## AgPt5Se (space group No. 123)
r²SCAN results
V/N: 17 Å³/atom

## PtNiPdSi2 (space group No. 26)
HSE06 results
V/N: 13 Å³/atom